Calculated properties

Task: estimate the LC-ωPBE-D3(BJ)/SMD//B3LYP-D4 result for the cleavage of the Si–N bond in the cluster model Si(OSiH3)(NH2)2–NHSiH3 of silicon oxynitride by HF2⁻ and NH4⁺ in water (3 extra explicit H2O, [preassociated etchant] = 1 M, associative mechanism) (remark: this method missed its lab check).
Answer: Gibbs energy of the third intermediate relative to the separated reactants (adduct, 25 °C) -58.3 kJ/mol, Gibbs energy of the fourth transition state relative to the separated reactants (2 H transfers, 25 °C) -13.8 kJ/mol, Gibbs energy of the fourth intermediate relative to the separated reactants (adduct, 25 °C) -23.0 kJ/mol, Gibbs energy of the fifth transition state relative to the separated reactants (Si-N breaks, 25 °C) 4.9 kJ/mol and Gibbs energy of the product complex relative to the separated reactants (25 °C) -88.3 kJ/mol

Task: estimate the PBE0-D3(BJ)/SMD//B3LYP-D4 result for the cleavage of the Mo–O bond by H2O2 (O–O bond retained) in water for the MoO2(OH)-OMoO2OH cluster model of MoO3 (explicit solvation by 3 further H2O, 1 mol dm⁻³ etchant, mechanism in which the metal first coordinates the new ligand) (remark: this method missed its lab check; includes the metal's uptake of water; the metal may hold too few waters; forms with a further bridge, which can be much lower, were left out).
Answer: Gibbs energy of the third intermediate relative to the separated reactants (with the bond whole and a new group other than water on the metal, 25 °C) 9.7 kJ/mol, Gibbs energy of the fourth transition state relative to the separated reactants (Mo-O breaks, 25 °C) 28.3 kJ/mol and Gibbs energy of the product complex relative to the separated reactants (25 °C) 10.0 kJ/mol

Q: What does PBE0-D3(BJ)/SMD//B3LYP-D4 give for the aqueous cleavage of the Si-Si bond of SiH2(NH2)-SiH3 (a cluster model of silicon-rich nitride) by F⁻ (associative attack at 1 molar etchant, with 3 more water molecules included explicitly) (remark: this method missed its lab check)?
A: The Gibbs energy of the third intermediate relative to the separated reactants (adduct, 25 °C) is 28.0 kJ/mol, the Gibbs energy of the fourth transition state relative to the separated reactants (Si-Si breaks, 25 °C) is 50.9 kJ/mol, the Gibbs energy of the fourth intermediate relative to the separated reactants (with the bond broken and a new group on the center, 25 °C) is 10.0 kJ/mol, the Gibbs energy of the fifth transition state relative to the separated reactants (H transfer, 25 °C) is 16.8 kJ/mol and the Gibbs energy of the product complex relative to the separated reactants (25 °C) is -58.5 kJ/mol.

Q: What does ωB97M-V/C-PCM//B3LYP-D4 give for the AlCl2(H2O)-AsH2 + H2O2 reaction in water (Al–As bond oxidation, cluster model of AlAs) (extra explicit H2O: 3, etchant: 1 mol/L, reaction type: multistep oxidation) (remark: this method missed its lab check; includes the metal's uptake of water; the metal may hold too few waters)?
A: The Gibbs energy of the third intermediate relative to the separated reactants (with the bond whole and a new group other than water on the metal, 25 °C) is -52.7 kJ/mol and the Gibbs energy of the product complex relative to the separated reactants (25 °C) is -397.3 kJ/mol.

Task: estimate the r²SCAN-D4/SMD//B3LYP-D4 result for the gallium silicate model compound SiF3-OGa(OH)2(H2O) undergoing Si–O cleavage by H3PO4 in aqueous medium (associative attack at 1 molar etchant, with 3 more water molecules included explicitly) (remark: this method missed its lab check; includes the metal's uptake of water; the metal may hold too few waters; forms with a further bridge, which can be much lower, were left out).
Answer: Gibbs energy of the third intermediate relative to the separated reactants (adduct, 25 °C) -28.8 kJ/mol, Gibbs energy of the fourth intermediate relative to the separated reactants (adduct, 25 °C) -23.2 kJ/mol, Gibbs energy of the fifth transition state relative to the separated reactants (Si-O breaks, 25 °C) 8.7 kJ/mol and Gibbs energy of the product complex relative to the separated reactants (25 °C) -19.1 kJ/mol

Q: What does LC-ωPBE-D3(BJ)/SMD//B3LYP-D4 give for Si–O bond cleavage in Si(OSiH3)F2-OSiH3 (a cluster model of SiO2) by OH⁻ in aqueous solution (associative attack at 1 molar etchant, with 6 more water molecules included explicitly) (remark: this method missed its lab check)?
A: The Gibbs energy of the third intermediate relative to the separated reactants (adduct, 25 °C) is 7.7 kJ/mol, the Gibbs energy of the fourth transition state relative to the separated reactants (H transfer, 25 °C) is 10.3 kJ/mol, the Gibbs energy of the fourth intermediate relative to the separated reactants (adduct, 25 °C) is 3.1 kJ/mol, the Gibbs energy of the fifth intermediate relative to the separated reactants (adduct, 25 °C) is 0.7 kJ/mol and the Gibbs energy of the product complex relative to the separated reactants (25 °C) is -36.3 kJ/mol.

Q: What does ωB97M-V/C-PCM//B3LYP-D4 give for the aqueous cleavage of the Si-N bond of SiF3-NHSiH3 (a cluster model of silicon nitride) by HF (6 further explicit waters, etchant at 1 mol/L, associative path) (remark: this method missed its lab check)?
A: The Gibbs energy of the third intermediate relative to the separated reactants (adduct, 25 °C) is -46.7 kJ/mol, the Gibbs energy of the fourth transition state relative to the separated reactants (Si-N breaks and H transfer, 25 °C) is -1.7 kJ/mol and the Gibbs energy of the product complex relative to the separated reactants (25 °C) is -53.8 kJ/mol.

Q: What does LC-ωPBE-D3(BJ)/SMD//B3LYP-D4 give for the aqueous cleavage of the Si-N bond of SiF3-NHSiH3 (a cluster model of silicon nitride) by H3PO4 (6 further explicit waters, etchant at 1 mol/L, associative path) (remark: this method missed its lab check)?
A: The Gibbs energy of the third intermediate relative to the separated reactants (adduct, 25 °C) is -35.4 kJ/mol, the Gibbs energy of the fourth transition state relative to the separated reactants (H transfer, 25 °C) is -24.2 kJ/mol, the Gibbs energy of the fourth intermediate relative to the separated reactants (adduct, 25 °C) is -34.9 kJ/mol, the Gibbs energy of the fifth transition state relative to the separated reactants (Si-N breaks, 25 °C) is 10.3 kJ/mol and the Gibbs energy of the product complex relative to the separated reactants (25 °C) is -45.8 kJ/mol.

Q: What does ωB97M-V/SMD//B3LYP-D4 give for the scission by HF(aq) with H3PO4(aq) of the Si–N bond in the Si(NH2)(OH)2-NHSiH3 cluster model of SiN_x (3 extra explicit H2O, [preassociated etchant] = 1 M, associative mechanism) (remark: this method missed its lab check)?
A: The Gibbs energy of the third intermediate relative to the separated reactants (adduct, 25 °C) is -69.1 kJ/mol, the Gibbs energy of the fourth transition state relative to the separated reactants (3 H transfers, 25 °C) is -22.0 kJ/mol, the Gibbs energy of the fourth intermediate relative to the separated reactants (adduct, 25 °C) is -23.7 kJ/mol, the Gibbs energy of the fifth transition state relative to the separated reactants (Si-O breaks, 25 °C) is -13.4 kJ/mol, the Gibbs energy of the fifth intermediate relative to the separated reactants (adduct, 25 °C) is -58.8 kJ/mol and the Gibbs energy of the product complex relative to the separated reactants (25 °C) is -86.8 kJ/mol.

Q: What does ωB97M-V/SMD//B3LYP-D4 give for HF2⁻-mediated Hf–O bond cleavage in the Hf(OSiH3)2(OH)-OSiH3 cluster model of hafnium silicate in aqueous solution (explicit solvation by 3 further H2O, 1 mol dm⁻³ etchant, mechanism in which the metal first coordinates the new ligand) (remark: this method missed its lab check; includes the metal's uptake of water; the metal may hold too few waters; forms with a further bridge, which can be much lower, were left out)?
A: The Gibbs energy of the third intermediate relative to the separated reactants (with the bond whole and a new group other than water on the metal, 25 °C) is -90.8 kJ/mol, the Gibbs energy of the fourth transition state relative to the separated reactants (Hf-O breaks, 25 °C) is -50.2 kJ/mol and the Gibbs energy of the product complex relative to the separated reactants (25 °C) is -94.4 kJ/mol.

Task: estimate the LC-ωPBE-D3(BJ)/SMD//B3LYP-D4 result for the reaction in water of the H2F3⁻ anion with the silicon nitride model compound Si(NH2)F2-NHSiH3 to break the Si–N bond (associative attack at 1 molar etchant, with 3 more water molecules included explicitly) (remark: this method missed its lab check).
Answer: Gibbs energy of the third intermediate relative to the separated reactants (adduct, 25 °C) -29.3 kJ/mol, Gibbs energy of the fourth transition state relative to the separated reactants (3 H transfers, 25 °C) -19.8 kJ/mol, Gibbs energy of the fourth intermediate relative to the separated reactants (adduct, 25 °C) -73.1 kJ/mol, Gibbs energy of the fifth transition state relative to the separated reactants (Si-N breaks, 25 °C) -43.5 kJ/mol and Gibbs energy of the product complex relative to the separated reactants (25 °C) -92.9 kJ/mol

Task: estimate the PBE0-D3(BJ)/SMD//B3LYP-D4 result for aqueous Si–N hydrolysis of the Si(NHSiH3)(NH2)2-NHSiH3 cluster model of SiN_x with water as the attacking species (3 additional explicit water molecules, pure water, associative mechanism) (remark: this method missed its lab check).
Answer: Gibbs energy of the third intermediate relative to the separated reactants (adduct, 25 °C) 35.8 kJ/mol